First-principles data

A full inhibitor layer of acetic acid (bound by AcOH → C2H3O2* + ½ H2) on bare (0001) face of ruthenium (surface cell area 1.57 nm², 7.6 molecules nm⁻²) was studied in optB88-vdW//r²SCAN+rVV10 (remark: r2SCAN+rVV10 missed its lab check on layers' densities and losses), where its mean reaction energy per molecule equals -1.53 eV and its reaction energy for re-adsorption of the most weakly bound molecule equals -1.20 eV.